First-principles data

r2SCAN+rVV10 predicts that monoclinic Ca4SbBr5 [C2/m] has a valence-band separation Ev1 − Ev2 of 0.83 eV.
r²SCAN predicts that LaPdGa2 [R-3m] has a magnitude of CQ(Pd) of 24.5 MHz, a highest-frequency Pd NQR line of 7.34 MHz, an electric field gradient Vzz at Ga of 1.27 ×10²¹ V/m², an asymmetry parameter of the electric field gradient at Ga of 0.00, a magnitude of CQ(Ga) of 5.23 MHz and a highest-frequency Ga NQR line of 2.62 MHz.